We ran DD-RSH-CAM on C replacing O (C_O) in ordered Hf0.5Zr0.5O2 (space group P-1) (an ordered alloy, on the 2i site with 1 Hf + 2 Zr + 1 O neighbours at a mean 2.20 Å) (remark: an unsure finite-size correction) and found that its (6+/4+) level relative to the valence band maximum is 3.19 eV and its (6+/4+) level's depth below the conduction band minimum is 3.33 eV.

We ran rev-vdW-DF2 on the F adatom defect in free-standing monolayer SnO (remark: such values missed their lab check) and found that its (1-/2-) level relative to the valence band maximum is 3.90 eV, its (1-/2-) level's depth below the conduction band minimum is -0.85 eV, its vacuum-aligned ε(-1/-2) is -1.68 eV, its (1+/1-) level relative to the valence band maximum is 0.94 eV, its (1+/1-) level's depth below the conduction band minimum is 2.10 eV and its vacuum-aligned ε(+1/-1) is -4.64 eV.

When Ni in an interstitial position (Ni_i) in Te-I is calculated with HSE06 (remark: an unsure finite-size correction; a lower state may be missing; spin-orbit coupling matters here, and is left out; less sure for a partly filled d or f shell; this method missed its lab check), the (1+/0) level relative to the valence band maximum is 0.49 eV and the (1+/0) level's depth below the conduction band minimum is 0.23 eV.

When N-doped amorphous In-Zn-O (one N_O, In:Zn = 1:5) (mean over 5 sites with 4 Zn around the replaced O) is calculated with HSE06 (remark: a learned potential made the glass; not checked against measurements, and a related check on crystals missed), the (1+/1-) level relative to the valence band maximum is 1.48 eV.